heavily Bi-doped Si$_{3}$Ge (P-4m2) with 3.12% substitution on the Ge sublattice (3.8×10²⁰ cm⁻³) (long-range-ordered alloy, regularly spaced neutral dopants, constrained to the pristine r2SCAN cell, no SO coupling) was studied in LAK on r²SCAN geometries (remark: not checked against measurements), where its impurity scattering potential for electrons (rms matrix element times cell volume) at q = 0.57 Å⁻¹ and 0.21 eV from the conduction band edge equals 65 eV Å³.